First-principles data

* one Si atom on free-standing graphene with a four-atom hole (one C and its three neighbours): RPBE-D3(0) on r2SCAN+rVV10 geometries (remark: r2SCAN+rVV10 missed the one such barrier measured; bonds of the sheet break open; only between two bound sites, not for getting free; leaving the opening costs more; partly strain, at r2SCAN+rVV10's lattice constant) energy barrier from its landing spot through the sheet to the opposite side 1.13 eV